K2Mg2CuAgSe4 in P-1 was studied in PBEsol (remark: doubtful: the cell and its end members may not have kept one structure), where its mixing energy relative to KMgCuSe2 and KMgAgSe2 in the P2/c structure equals -0.744 meV atom⁻¹.